WCl5* + Si* → WCl4* + SiCl* step on Si-terminated tetragonal WSi2(112) bearing a Si precoverage of 14.5 atoms per nm², 1.24 nm² cell / rev-vdW-DF2 (remark: this method missed its lab check on clean surfaces' barriers; the surface itself rearranges; an adsorbed state may be short-lived; the layer rearranges into a lower form than its reference; the barrier may be too high, as the path starts above the reactants' lowest state; the search may have missed a lower arrangement of the layer; the path may rise further; only an estimate, as no saddle converged; further bonds break past the saddle) / reverse activation barrier from the separately adsorbed products: 2.31 eV
H transfer to the surface (SiHI2* → SiI2* + H*) on the Si-terminated Mo3Si(110) slab with a preadsorbed Cl layer of 4.4 atoms nm⁻², 1.35 nm² cell / rev-vdW-DF2 (remark: this method missed its lab check on clean surfaces' barriers) / reverse activation barrier from the separately adsorbed products: 0.19 eV
dissociation of adsorbed CH3CH2OH into adsorbed CH2CH2OH and H on Cl-precovered Ir(111) (7.8 Cl atoms per nm²), 1.03 nm² cell / RPBE//rev-vdW-DF2 (remark: the layer rearranges into a higher form than its reference, and a lower one may exist; the barrier may be too high, as the path starts above the reactants' lowest state; the search may have missed a lower arrangement of the layer) / reverse activation barrier from the separately adsorbed products: 0.42 eV
the reaction NiCl2* → NiCl* + Cl* on Ni/Si-terminated NiSi(111) precovered with 5.2 CH3 per nm², 1.16 nm² cell / rev-vdW-DF2 (remark: this method missed its lab check on clean surfaces' barriers; the barrier may be too high, as the path starts above the reactants' lowest state; the layer rearranges into a higher form than its reference, and a lower one may exist) / reverse activation barrier from the separately adsorbed products: 0.81 eV / energy of the transition state relative to the gas-phase reactant: -2.59 eV / energy of the transition state less that on the clean surface, both relative to the gas: 1.36 eV
I transfer from adsorbed SiH2I2 to the surface, leaving adsorbed SiH2I, on Si-terminated C54-TiSi2(111) already bearing 3.7 N(CH3)2 per square nanometer, 1.36 nm² cell / optB88-vdW//rev-vdW-DF2 (remark: the same calculation in rev-vdW-DF2 missed its lab check on clean surfaces' barriers; the layer rearranges into a higher form than its reference, and a lower one may exist) / reverse activation barrier from the separately adsorbed products: 1.05 eV
H transfer to the surface (Si3H8* → SiH3SiHSiH3* + H*) on the Si-terminated NbSi2(10-12) slab with a preadsorbed I layer of 5.2 atoms nm⁻², 1.53 nm² cell / rev-vdW-DF2 (remark: this method missed its lab check on clean surfaces' barriers; the surface itself rearranges; the layer rearranges into a higher form than its reference, and a lower one may exist) / reverse activation barrier from the separately adsorbed products: 0.84 eV
CH3CH2I* → CH3CHI* + H* on Rh(111) with 2.5 Me-amd per nm², 1.57 nm² cell, Me-amd: N,N'-dimethylacetamidinate / RPBE//rev-vdW-DF2 (remark: the barrier may be too high, as the path starts above the reactants' lowest state) / reverse activation barrier from the separately adsorbed products: 0.33 eV
CH3CH2OH(ads) → CH3CH2O(ads) + H(ads) on Ru(0001) with 1.3 nm⁻² of preadsorbed 2,3-dimethylbutadiene, 1.59 nm² cell, dmbd: 2,3-dimethylbutadiene / RPBE//rev-vdW-DF2 / reverse activation barrier from the separately adsorbed products: 1.32 eV
the reaction Ru(PF3)2* → Ru(PF3)* + PF3* on Ru/Si-terminated CsCl-type RuSi(110) precovered with 14.4 Si per nm², 0.97 nm² cell / r²SCAN+rVV10//rev-vdW-DF2 (remark: the same calculation in rev-vdW-DF2 missed its lab check on clean surfaces' barriers; an adsorbed state may be short-lived; the barrier may be too high, as the path starts above the reactants' lowest state; the surface itself rearranges) / reverse activation barrier from the separately adsorbed products: 1.15 eV
CH2CHCH2(ads) → CH2CHCH(ads) + H(ads) on Ni-terminated δ-Ni2Si(100) (axes b < a < c), Si-precovered at 11.5 nm⁻², 1.05 nm² cell / optB88-vdW//rev-vdW-DF2 (remark: the same calculation in rev-vdW-DF2 missed its lab check on clean surfaces' barriers; the surface itself rearranges; the layer rearranges into a higher form than its reference, and a lower one may exist; the barrier may be too high, as the path starts above the reactants' lowest state) / reverse activation barrier from the separately adsorbed products: 1.31 eV
decomposition of adsorbed AlH(CH3)2 to adsorbed AlH(CH3) and CH3 over Al/Sc-terminated Al3Sc(111) with 10.3 preadsorbed scandium atoms per square nanometer, 1.16 nm² cell / r²SCAN+rVV10//rev-vdW-DF2 (remark: the same calculation in rev-vdW-DF2 missed its lab check on clean surfaces' barriers; may include the slab's own magnetism; an adsorbed state may be short-lived; the program warned about an electronic state; further bonds break past the saddle) / reverse activation barrier from the separately adsorbed products: 0.51 eV
N2O(ad) → NO(ad) + N(ad) on EtCp/Mo(110) (EtCp precoverage 2.3 × 10¹⁴ cm⁻²), 1.75 nm² cell / r²SCAN+rVV10//rev-vdW-DF2 (remark: the same calculation in rev-vdW-DF2 missed its lab check on clean surfaces' barriers) / reverse activation barrier from the separately adsorbed products: 2.41 eV / energy of the transition state relative to the gas-phase reactant: -2.86 eV
SiH3CH3* → SiH2CH3* + H* on Si-terminated RhSi(011) (MnP type, b < a < c) with 8.8 Cl nm⁻² preadsorbed, 1.58 nm² cell / RPBE//rev-vdW-DF2 / reverse activation barrier from the separately adsorbed products: 0.81 eV / energy of the transition state relative to the gas-phase reactant: 1.11 eV